{"compound": "amorphous Ga2O3 (a-Ga2O3)", "system": "Ga atom (neighbours O at 1.86, 1.89, 1.93, 2.00 and 2.01 Å; nearest metal Ga at 2.76 Å; 3.6 Å from the defect) at an O vacancy (charge +2; the missing O was bonded to 3 Ga; nearest metals Ga at 1.6 Å, Ga at 2.0 Å, Ga at 2.1 Å, Ga at 3.6 Å and Ga at 3.6 Å)", "method": "LAK ΔSCF on r²SCAN geometries", "remark": "not checked against measurements; a learned potential made the glass; includes a lasting rearrangement of the glass; without the cell's charged background, about 0.2 eV higher per unit of positive charge", "core-electron binding energy shift ΔCEBE of Ga 2p from the Ga mean in the defect-free film [eV]": 0.15}
{"compound": "amorphous In-Ga-Zn oxide (In:Ga:Zn = 1:4:1)", "system": "Ga atom (with a share of the trapped electrons; neighbours O at 1.96, 2.05, 2.05 and 2.16 Å; nearest metal Ga at 2.88 Å; 1.78 Å from the defect) at an O vacancy (charge 0; the missing O was bonded to 1 In and 2 Ga; nearest metals Ga at 1.8 Å, In at 1.8 Å, Ga at 2.6 Å, Ga at 3.3 Å and Ga at 3.3 Å)", "method": "LAK ΔSCF on r²SCAN geometries", "remark": "not checked against measurements; a learned potential made the glass", "core-electron binding energy shift ΔCEBE of Ga 2p from the Ga mean in the defect-free film [eV]": -0.36}
{"compound": "Al0.25Ga0.75N/GaN(0001) with the Al0.25Ga0.75N coherently strained to the substrate", "system": "Ga atom (bonded to 3 N at 1.98 to 2.10 Å and 1 Ga at 2.67 Å; 1.8 Å from the defect's centre; 1.7 Å into the Al0.25Ga0.75N from the interface at the Ga face (0001) of GaN) at an N vacancy (charge -1; 1.0 Å into the Al0.25Ga0.75N from the interface at the Ga face (0001) of GaN) in a stack", "method": "r²SCAN ΔSCF on HSE06 geometries", "remark": "atoms' shifts narrowly missed their lab check; one small model of the interface; the alloy is an ordered stand-in; includes this model's interface dipole", "Ga 2p core-level shift relative to the mean binding energy inside defect-free GaN [eV]": -0.73}
{"compound": "a-InGaZnO4 at a low density of 5.53 g/cm³", "system": "metal with a share of the trapped electrons at an O vacancy (charge 0)", "method": "r²SCAN ΔSCF", "remark": "not checked against measurements; a learned potential made the glass; some sites may ionize in a larger cell; some sites include a lasting rearrangement of the glass", "average Ga 2p chemical shift at 23 gallium sites from the mean gallium binding energy in the defect-free film [eV]": -0.50, "Ga 2p BE shift vs. the defect-free film's Ga mean (lowest of 23 Ga sites) [eV]": -1.22, "Ga 2p core-level binding energy shift relative to the Ga average in the defect-free film (maximum over 23 sites where the atom is Ga) [eV]": 0.27, "1σ spread of the Ga 2p core-level binding-energy shift over 23 sites where that atom is Ga [eV]": 0.33, "average In 3d chemical shift at 26 indium sites from the mean indium binding energy in the defect-free film [eV]": -0.30, "In 3d BE shift vs. the defect-free film's In mean (lowest of 26 In sites) [eV]": -1.34}
{"compound": "indium gallium oxide (amorphous, 1 In per 5 Ga)", "system": "Ga atom (neighbours O at 1.83, 1.86, 1.91 and 1.93 Å; nearest metal Ga at 2.72 Å; 2.26 Å from the defect) at an O vacancy (charge +2; the missing O was bonded to 3 Ga; nearest metals Ga at 1.8 Å, Ga at 2.3 Å, Ga at 2.4 Å, Ga at 2.5 Å and In at 3.5 Å)", "method": "HSE06 ΔSCF on r²SCAN geometries", "remark": "not checked against measurements; a learned potential made the glass; without the cell's charged background, about 0.2 eV higher per unit of positive charge", "core-electron binding energy shift ΔCEBE of Ga 2p from the Ga mean in the defect-free film [eV]": 1.06}
{"compound": "gallium zinc oxide (amorphous, 2 Ga per 1 Zn)", "system": "Ga atom (with a share of the trapped electrons; neighbours O at 1.90, 1.90 and 1.92 Å; nearest metal Ga at 2.46 Å; 3.9 Å from the defect) at an O vacancy holding one H (charge -1; as H on metal; the missing O was bonded to 2 Ga and 1 Zn; nearest metals Ga at 1.6 Å, Zn at 1.8 Å, Ga at 3.1 Å, Zn at 3.4 Å and Ga at 3.5 Å)", "method": "HSE06 ΔSCF on r²SCAN geometries", "remark": "not checked against measurements; a learned potential made the glass; metals trap two of the electrons; without the cell's charged background, about 0.2 eV higher per unit of positive charge", "core-electron binding energy shift ΔCEBE of Ga 2p from the Ga mean in the defect-free film [eV]": -0.64}
{"compound": "Al2O3 film on a cation-terminated (001) In0.5Ga0.5As substrate", "system": "Ga atom (bonded to 1 O at 1.84 Å, 1 F at 1.87 Å and 2 As at 2.45 to 2.54 Å; bonded to the added F; 0.6 Å into the In0.5Ga0.5As from the interface) at a Ga dangling bond (backed by two As and one O) with added F (charge 0; at the interface) in a stack", "method": "r²SCAN ΔSCF on HSE06 geometries", "remark": "atoms' shifts narrowly missed their lab check; one small model of the interface; the alloy is an ordered stand-in", "Ga 2p core-level shift relative to the mean binding energy inside defect-free In0.5Ga0.5As [eV]": 0.03}
{"compound": "gallium zinc oxide (amorphous, 5 Ga per 1 Zn)", "system": "Ga atom (with a share of the trapped electrons; neighbours O at 1.95, 1.97, 2.09 and 2.24 Å; nearest metal Zn at 2.34 Å; 3.68 Å from the defect) at interstitial H (charge -1; as a hydroxyl; nearest metals Zn at 2.5 Å, Ga at 2.5 Å, Zn at 2.6 Å, Ga at 2.8 Å and Ga at 3.0 Å)", "method": "r²SCAN ΔSCF", "remark": "not checked against measurements; a learned potential made the glass; metals trap two of the electrons; without the cell's charged background, about 0.2 eV higher per unit of positive charge", "core-electron binding energy shift ΔCEBE of Ga 2p from the Ga mean in the defect-free film [eV]": -1.08}
{"compound": "amorphous In-Ga-Zn-O (In:Ga:Zn = 1:1:2)", "system": "Ga atom (neighbours O at 1.82, 1.85 and 1.86 Å; H at 1.65 Å; nearest metal Ga at 3.01 Å; 1.65 Å from the defect) at an O vacancy holding one H (charge +1; as H on metal; the missing O was bonded to 1 Ga and 2 Zn; nearest metals Ga at 1.9 Å, Zn at 1.9 Å, Zn at 2.5 Å, Ga at 3.3 Å and Zn at 3.4 Å)", "method": "LAK ΔSCF on r²SCAN geometries", "remark": "not checked against measurements; a learned potential made the glass; without the cell's charged background, about 0.2 eV higher per unit of positive charge", "core-electron binding energy shift ΔCEBE of Ga 2p from the Ga mean in the defect-free film [eV]": 0.37}
{"compound": "indium gallium oxide (amorphous, 1 In per 1 Ga)", "system": "Ga atom (neighbours O at 1.84, 1.89, 1.92 and 2.01 Å; H at 1.71 Å; nearest metal Ga at 2.90 Å; 1.71 Å from the defect) at interstitial H (charge -1; as H on metal; nearest metals Ga at 1.7 Å, Ga at 2.0 Å, In at 3.1 Å, In at 3.1 Å and In at 3.3 Å)", "method": "r²SCAN ΔSCF", "remark": "not checked against measurements; a learned potential made the glass; usually not the lowest form at this charge; without the cell's charged background, about 0.2 eV higher per unit of positive charge", "core-electron binding energy shift ΔCEBE of Ga 2p from the Ga mean in the defect-free film [eV]": -0.29}